Computed values

| Compound | Symmetry | System | Method | Result |
|---|---|---|---|---|
| orthorhombic Zn₂Ba | Imma | - | MACE-MPA-0 (machine-learned potential) | formation energy -0.19 eV/atom |
| orthorhombic Al₆InP₂As₅ | Imm2 | - | GGA-PBEsol | volume 22.9 Å³/atom |
| orthorhombic W₃In₂O₁₂ | - | +3% equibiaxial strain in (001) | HSE | calculated band gap 6.00 eV |
| tetragonal NiFr₂H₄ | I4/mmm | at p = 1.5 GPa | GGA-PBEsol | mean electron effective mass 0.46 m_e |